Compound, Symmetry, Case, Theory, Remark, Result
rhombohedral Bi2Te3, "R-3m, No. 166", As(i) defect, DD-RSH-CAM, -, As–Te nearest-neighbour bond length for charge +3 2.88 Å; As–Te nearest-neighbour bond length for charge -1 2.53 Å
a shorted capacitor of polar (Pca21) Hf0.5Zr0.5O2 (001) between W(110) electrodes, -, "8 cation planes thick, ordered alloy, bcc W strained to fit the film, abrupt single-domain model, polarization counted from cubic fluorite, with 1/2 O removed for each outermost cation at its top interface, polarized toward the top interface, planes counted from the interface that the polarization points away from", r²SCAN+rVV10, not checked against measurements, electronic density of states D(EF) in cation layer 1 0.11 per eV per cation; electronic density of states D(EF) in cation layer 2 0.0066 per eV per cation; electronic density of states D(EF) in cation layer 3 0.00037 per eV per cation; electronic density of states D(EF) in cation layer 4 4.5e-05 per eV per cation; electronic density of states D(EF) in cation layer 5 0.00017 per eV per cation; electronic density of states D(EF) in cation layer 6 0.0026 per eV per cation
O solute at the (10-12)[1-210] STGB in hcp Ru, -, "interstitial, 2.92 solute atoms per nm²", LAK + Landauer transport, the same calculation in r2SCAN missed its lab check on pure metals' clean boundaries, "change in specific resistance relative to the clean grain boundary 0.035 fΩ m²; RA product 0.585 fΩ m²; mean electron reflectance 50.5 %; area-normalised Landauer conductance, G/A 0.8639 ×10¹⁵ S/m²"
the gas-phase dissociative electron attachment e⁻ + GeH(OMe) → GeH⁻ + OCH3, -, -, r²SCAN-D4//ωB97X-D3(BJ), not checked against measurements, thermodynamic threshold (T = 0 K) 2.27 eV
NO on Al-terminated Al3Ti(110), -, -, rev-vdW-DF2, -, "ΔE_ZPE,ads 0.05 eV; net adsorbate charge (Bader partitioning of the electron density) -2.32 e; ΔΦ (after minus before adsorption) at one adsorbate per 1.4 nm² -0.01 eV; largest harmonic frequency of the adsorbed species 733 cm^-1"
amorphous SiBCN with 8% H (modelled as Si28B24N54C8H10), -, "one CO molecule, at one cell's lowest site, centred 3.24 Å from the nearest atom of the undisturbed glass, closest contact C to H 2.68 Å", r²SCAN+rVV10, "not checked against measurements; the glass is a bond-switching model; for the intact gas, which may also react with the glass", "solution energy E_sol (gas-phase reference, negative = bound) -0.42 eV; vibrational zero-point contribution to the solution energy E_sol 0.02 eV"
N diffusing outward at the Rh(100) surface, -, "1.7 N atoms/nm², from its most stable site 2.15 to 4.3 Å deep to that up to 2.15 Å deep", rev-vdW-DF2 + harmonic transition-state theory, -, log10 k (k in s⁻¹) at 200 °C -2.2; log10 k (k in s⁻¹) at 300 °C 0.4; log10 k (k in s⁻¹) at 400 °C 2.3
H/Ge(110), -, "reaction Si3H8(g) + H* → Si2H5* + SiH4(g) (exchange with a surface group; the molecule's Si atom gives one of its own H atoms to the leaving group, and takes the surface's) at a surface Ge atom, 1.36 nm² cell", transition-state theory on ωB97M-V//r²SCAN+rVV10, not checked against measurements, "log10 r (r in s⁻¹ per free site), from the gas phase at 1 Torr and 300 °C -10.5; log10 r (r in s⁻¹ per free site), from the gas phase at 1 Torr and 400 °C -8.7; log10 r (r in s⁻¹ per free site), from the gas phase at 1 Torr and 500 °C -7.4; log10[k(300 °C)/s⁻¹], starting from the adsorbed state -2.6; log10[k(400 °C)/s⁻¹], starting from the adsorbed state -0.4; log10[k(500 °C)/s⁻¹], starting from the adsorbed state 1.2"